Q: What does HSE06 give for an In–Ti defect pair (InHf–TiHf) in monoclinic HfO₂ (space group P2₁/c) (charge 0, spin 1/2, about C1 symmetry, nucleus: O with 3 Hf at 2.14 to 2.22 Å and 1 Ti at 2.27 Å, 2.85 Å from the atom with the most spin) (remark: a lower, rearranged state exists)?
A: The ¹⁷O Fermi contact term is -4.14 MHz, the A_dip(¹⁷O) (A∥ = A_iso + 2A_dip) is -3.25 MHz, the ¹⁷O quadrupole coupling constant is -1.53 MHz, the nuclear quadrupole coupling asymmetry η is 0.61, the net unpaired spin inside the atomic Voronoi polyhedron is 0.017 electrons and the s-projected spin magnetization within the atom's PAW sphere is 0.001 electrons.

Task: estimate the r2SCAN result for the recoil ejection of NH3 from the surface of pristine TiN(100) after an uptake of 8.4 H atoms nm⁻² (outward momentum normal to the surface imparted to the entire NH₃ moiety, attached via 1 N–Ti bond with its N lying 0.65 Å beneath the topmost atom, 0.71 nm² simulation cell, 0 K) (remark: not checked against measurements).
Answer: frozen-fragment dissociation energy for loss of neutral NH₃ 1.51 eV

Q: What does HSE06 on r²SCAN geometries give for an O atom (bonded to 2 Ga and 1 Zn; 3.01 Å from the defect) at an O vacancy (charge +2; the missing O was bonded to 2 Ga and 1 Zn; nearest metals Ga at 1.8 Å, Zn at 2.4 Å, Ga at 2.5 Å, Ga at 3.2 Å and Ga at 3.5 Å) in amorphous Ga-Zn mixed oxide with a molar Ga-to-Zn ratio of 5:1 (remark: such values missed their lab check; a learned potential made the glass)?
A: The ¹⁷O quadrupolar coupling constant C_Q is -5.91 MHz.

Q: What does r²SCAN-D4/SMD//B3LYP-D4 with no outer waters and a literature proton hydration energy give for the ionization equilibrium [Ba(H₂PO₄)(H₂O)₈]⁺ ⇌ H⁺ + [Ba(HPO₄)(H₂O)₇] + H₂O in aqueous media (ligand, in any protonation state: phosphate) (remark: the same calculation in ωB97M-V/SMD missed its lab check; the method's mean absolute error on like measurements is 4.0 log units)?
A: The pK_a at 25 °C is 3.4.

Q: What does RPBE + harmonic transition-state theory on rescaled r²SCAN geometries and vibrations give for interstitial Ar (Arᵢ) diffusion in WN (space group Pm3̄m) (at the energy minimum Ar displaces one N atom and sits on its lattice site) (remark: not checked against measurements; the lowest interstitial has a host atom off its site, which may take a high barrier to reach; in the undisturbed crystal it would dissolve less, bind to vacancies much more strongly and perhaps move faster; the small cell strains the interstitial, raising its energy; one saddle of the network is mostly a move of host atoms, with an assumed prefactor; a lower path may have been missed; most of the impurity would be trapped at vacancies, so a measured diffusivity would be lower; reaching this path from the most stable site may cost more)?
A: The log₁₀ D (D in m²/s) at 100 °C is -52.5, the log₁₀ D (D in m²/s) at 400 °C is -32.5, the log₁₀ D (D in m²/s) at 800 °C is -23.3, the apparent activation energy of the diffusion coefficient at 400 °C is 3.31 eV and the log10 of the diffusion pre-exponential factor D_0 (m²/s) at 400 °C is -7.7.

Q: What does rev-vdW-DF2//r²SCAN+rVV10 give for the etch step F(g) → F (on the site's own Si), with none of the surface's bonds parted (the first reaction of F• near the Si-Si back bond of (*Si)3SiCl) on Si(111), with one Cl on each top Si atom (1.15 nm² cell) (remark: r2SCAN+rVV10 missed its lab check on barriers; another bond may react more easily; its electronic state is in doubt; semilocal DFT tends to lower or remove radicals' barriers; the etchant has already bound at the start; the saddle may be that of another motion)?
A: The activation barrier from the start of the path is 0.31 eV and the transition-state energy relative to the separated reactants is -2.93 eV.

Task: estimate the r2SCAN result for perfect-lattice fcc Cu (uniaxially strained normal to (221̄) at 0 K, clamped laterally, no shear deformation, smallest cell, slip suppressed by construction) (remark: not checked against measurements).
Answer: ideal tensile strength σ_max (peak normal stress) 23.1 GPa

Q: What does ωB97M-V/SMD//B3LYP-D4 give for aqueous Ge-Ge bond oxidation with H₂O₂ as the oxidant in the Ge(GeH₃)(SiH₃)(OH)-GeH₃ cluster used to model SiGe (microsolvated by 3 additional waters, 1 mol/L etchant, concerted oxidation) (remark: this method missed its lab check)?
A: The Gibbs energy change ΔG for forming the prereaction complex from the separated reactants at 25 °C is 19.9 kJ/mol, the free-energy barrier relative to infinitely separated reactants, 2 Ge-O bonds form, Ge-Ge breaks, O-O breaks, 25 °C is 149.2 kJ/mol and the relative free energy of the product complex (PC) at 25 °C, with the sum of the isolated reactants set to zero is -349.1 kJ/mol.

Q: What does transition-state theory on r²SCAN+rVV10 with PBEsol's prefactor give for Ti/Pd(111) (single adatom, B step, triangular microfacet) (remark: this method missed its lab check on barriers; the adatom is metastable, as it's lower once it enters or rearranges the surface; the slab's magnetism may be an artefact)?
A: The k_terrace per path for hopping (T = 25 °C) is 7.2e+10 s⁻¹ and the k_terrace per path for hopping (T = 100 °C) is 1.6e+11 s⁻¹.

Task: estimate the rev-vdW-DF2 result for an ordered monolayer of the alcohol C12H26O (R-OH → RO* + H*, R = dodecyl, H* on a surface anion) on bare α-Al2O3(1-102) (4.11 molecules per nm², 1 per cell) (remark: this kind of calculation missed its lab check; such tilts were far too large).
Answer: angle between the chain axis and the surface normal 46 deg

Task: estimate the r²SCAN+rVV10 result for the band of the Ge-O stretch of OH bonded to Ge and Hf (one mode per cell) at the reacting site after the step O-H* + HfCl4 → O-HfCl3* + HCl on Ge(100)-(2×1) surface made up of H–Ge–Ge–OH dimers with all OH groups on one side of the row (cell area 1.3 nm²) (remark: the product may have lower forms).
Answer: contribution of the assigned motion to the band 76 %

Q: What does rev-vdW-DF2 give for the formation of Hf(N(CH₃)₂)2* and (Cp)* from Hf(N(CH₃)₂)2(Cp)* on HfN(100) terminated by both Hf and N atoms (remark: the barrier may be too low, as DFT didn't follow the whole path; a much lower path may exist; DFT didn't follow the whole path)?
A: The breaking Hf-C bond distance at the TS is 3.22 Å, the magnitude of the TS imaginary frequency with the slab atoms held fixed is 41 1/cm, the q_ads(TS), net Bader charge is -0.90 e and the zero-point energy correction to the forward activation energy is -0.13 eV.

Task: estimate the r²SCAN on HSE06 geometries result for a Mo-on-Ti substitution (MoTi) in rutile TiO₂ (charge -1, spin 3/2, about D2h symmetry).
Answer: sum of Mo atomic spin populations 2.01 electrons, sum of O atomic spin populations 0.35 electrons and sum of Ti atomic spin populations 0.64 electrons

Q: What does ωB97M-V//ωB97X-D3(BJ) give for the gas-phase ion-pair formation e⁻ + HfCl3(hmds) → HfCl3⁻ + hmds⁺ (rearranged) + e⁻ (hmds: bis(trimethylsilyl)amido) (remark: not checked against measurements)?
A: The thermodynamic threshold (T = 0 K) is 9.29 eV.

Q: What does r2SCAN give for Ga diffusion via vacancies in NbSi₂ (space group P6₂22) (Si-substitutional, in a pair with V_Si, rich limits at Δμ_i = 0 or zero vacancy formation energy, whichever is reached first, without other compounds) (remark: this method missed its lab check; diffusion in real samples may be far faster)?
A: The activation energy of diffusion with equilibrium vacancies, Nb-rich is 2.33 eV and the activation energy of diffusion with equilibrium vacancies, Si-rich is 3.13 eV.

Q: What does r²SCAN+rVV10 give for antipolar orthorhombic (Pbca) Hf0.5Zr0.5O2 with S on 1.56% of the anion sites (zero stress, one Hf₁₆Zr₁₆O₆₃S special quasirandom structure (SQS))?
A: The S effective coordination number is 3.3 and the average first-shell bond length of S is 2.443 Å.

Q: What does r2SCAN give for the complex of an interstitial N atom and a substitutional P_Mo defect in Mo (space group Im3̄m) (108-atom host supercell, defects separated by 1.73 Å, no host atom adjacent to both, 5 molybdenum atoms next to the nitrogen)?
A: The displacement of P from the ideal lattice site is 0.51 Å.

Q: What does TASK give for oxygen vacancy near the a-La₂O₃/a-SiO₂ interface (3.3 Å from interface 1 in a-SiO₂, coordinated by 2 Si) (remark: one site in one model; not converged with the cell's size; the same calculation in HSE06 missed its lab check)?
A: The effective U for charge state -1 is -0.48 eV.

Q: What does PBE0-D3(BJ)//ωB97X-D3(BJ) give for the gas-phase dissociation IrCp(NCMe) → Ir(NCMe) + Cp (NCMe: acetonitrile) (remark: not checked against measurements)?
A: The ΔE_diss(0 K) is 4.74 eV.

Task: estimate the rev-vdW-DF2 result for the reaction 12 HfCpCl3(g) + SiCl4(g) → Hf2Si(s) + 10 HfCl4(g) + 30 C2H2(g) (remark: this method missed its lab check, putting depositions too far uphill).
Answer: electronic contribution to the reaction energy 75.12 eV, Gibbs reaction energy at 200 °C, all gases at 1 bar each 50.62 eV, Gibbs reaction energy at 300 °C, all gases at 1 bar each 46.13 eV and Gibbs reaction energy at 400 °C, all gases at 1 bar each 41.62 eV

Q: What does r2SCAN give for In on Si's site near the interface of amorphous SiO2 on amorphous InGaZnO4 (2.1 Å into the amorphous SiO2 from interface 1, at a site bonded to 4 O) (remark: one site in one model; includes a wider rearrangement of the stack; involves a charge at which the stack's own anions bond to each other; not converged with the cell's size; its depth differs with its charge; the same calculation in HSE06 missed its lab check)?
A: The effective U for charge state 0 is -0.01 eV.

Q: What does r²SCAN with HSE06 band edges give for Er on Si's site in ZrSiO4 (space group I41/amd) (remark: the carriers may be the host's own; a charge may not be stable; the host's gap may be too narrow; the carriers probably lie mostly on the host's atoms; this method missed its lab check; 4f levels left out)?
A: The transition level ε(+3/+2) measured from the VBM is 0.40 eV and the transition level ε(+3/+2) measured down from the CBM is 6.05 eV.

Task: estimate the HSE06 result for a Pt-on-Hf substitution (PtHf) in ordered Hf₀.₅Zr₀.₅O₂ (space group Pc) (polar orthorhombic phase, Hf and Zr in alternate (001) planes, charge +1, spin 1/2, about C1 symmetry, nucleus: O with 1 Pt at 2.03 Å, 2 Zr at 2.13 to 2.28 Å and 1 Hf at 2.47 Å, 3.16 Å from the atom with the most spin).
Answer: local p-channel spin population (PAW-sphere projection) 0.030 electrons

Task: estimate the r²SCAN with semicore states result for an O atom (bonded to 2 In and 2 Zn at 1.92 to 2.23 Å) in amorphous In-Zn mixed oxide with a molar In-to-Zn ratio of 1:3 (quenched, defect-free, sample ID 7) (remark: such values missed their lab check; a learned potential made the glass).
Answer: ¹⁷O quadrupolar coupling constant C_Q -1.68 MHz

Task: estimate the r²SCAN+rVV10 result for the short-circuited WN/wz-Zn₀.₆₇Mg₀.₃₃O/WN heterostructure (W-terminated electrodes, all layers (0001)-oriented) (8 cation planes thick, ordered alloy with zigzag chains of the rarer cation, NiAs-type WN strained to fit the film, single domain) (remark: not checked against measurements).
Answer: bulk value of the average out-of-plane cation–anion polar shift 0.61 Å

Task: estimate the r²SCAN+rVV10 result for single-layer WS₂ on top of polar single-layer α-In₂Se₃ (√7×√7 on 2×2 cells, rotated by 19°, the polar layer strained to fit, the polar layer's dipole towards WS2, which lies on its fourfold side) (remark: not checked against measurements).
Answer: interlayer binding energy E_b 14.02 meV Å⁻², vertical separation between the closest atomic planes of neighboring layers 3.400 Å, electrostatic potential step ΔV (upper minus lower vacuum) 1.272 V and transferred electron density Δn from the polar layer to WS₂ -0.19 ×10¹² cm⁻²

Q: What does PW6B95-D3(BJ)//ωB97X-D3(BJ) give for the product complex of the gas-phase abstraction Ti(CH3)2Cp2 + O → Ti(CH2)(CH3)Cp2 + OH (triplet spin state) (remark: not checked against measurements)?
A: The H(298 K) − ΣH(free reactants, 298 K) is -46.2 kJ/mol.

Task: estimate the HISS result for a Si dangling bond backed by two C and one O near the interface of SiO₂ on the (001) face of 3C-SiC (0.8 Å into the 3C-SiC from interface 1, total charge 0, reaction: Si• + H2 → Si-H + H) (remark: one path at one site in one model; may include a change elsewhere in the stack; the products have a lower arrangement; the same calculation in HSE06 missed its lab check).
Answer: reverse barrier 0.11 eV

Task: estimate the TASK on r²SCAN geometries result for Nb:MgZnO₂ (Pmc2₁) at [Nb] = 6.6×10²⁰ cm⁻³, i.e. 3.12% of the Zn sites (ordered alloy supercell, periodic charge-neutral doping, pristine r2SCAN lattice constants, SOC not included) (remark: the same calculation in HSE06 missed its lab check).
Answer: optical mass for E ∥ a in the rigid-band model of the undoped crystal at matched electron density 0.446 m₀, b-axis optical mass m*_opt (undoped host, rigid bands, same electron concentration) 0.473 m₀ and free-carrier optical mass for light polarised along c (rigid-band host, equal electron concentration) 0.458 m₀

Q: What does r²SCAN+rVV10 with HSE06 band edges give for a Cl-on-As substitution (ClAs) in ordered AlSb₀.₅As₀.₅ (space group P4̄m2) (chemically ordered alloy) (remark: spin-orbit coupling matters here, and is left out)?
A: The transition level ε(+2/0) measured from the VBM is 0.73 eV and the transition level ε(+2/0) measured down from the CBM is 0.60 eV.

Q: What does r2SCAN give for interstitial F (Fᵢ) diffusion in zinc-blende ZnTe (path: the lowest for long-range travel, charge -1) (remark: not checked against measurements)?
A: The barrier height for migration is 0.93 eV, the migration volume ΔV_m = ∂E_m/∂P is -1.3 Å³, the dE_m/dε for in-plane biaxial strain, (001) plane (ε > 0 in tension, min. over orientations) is -54 meV/%, the dE_m/dε for in-plane biaxial strain, (001) plane (ε > 0 in tension, max. over orientations) is 33 meV/%, the min. dE_m/dε over orientations (uniaxial stress ∥ [110], tensile ε > 0) is -73 meV/% and the highest change in migration barrier per unit tensile strain over all orientations, uniaxial stress along [110] is 19 meV/%.

Q: What does r2SCAN give for (311) cleavage of C (space group Fd3̄m) (cut between atomic planes 0.80 Å apart, reconstructed in a cell of 4.36 × 5.03 Å at 107°) (remark: not checked against measurements)?
A: The Griffith work of fracture after relaxation (both fracture surfaces together, lowest-energy structure identified by r2SCAN) is 9.42 J m⁻².